formula	system	theory	remark	result
β-Ga2O3 (010), clean surface	top Ga atom (originally bonded to 3 O), simulation cell with a 1.37 nm² cross-section parallel to the surface	r2SCAN+rVV10	the surface is metastable, as it has a lower form	Bader atomic charge of Ga 1.85 e; shortest bond length between the Ga atom and the surface 1.73 Å
GaF3(01-12) + 1 GaF3 unit	added Ga atom (originally bonded to 6 F) carrying 2 hfac (the surface has 2 F fewer), simulation cell with a 2.01 nm² cross-section parallel to the surface	r2SCAN+rVV10	-	Bader atomic charge of Ga 2.13 e; net Bader charge of all ligands -1.30 e; outward movement of the Ga atom 0.97 Å; shortest bond length between the Ga atom and the surface 1.93 Å; number of bonds still linking the Ga atom to the surface 2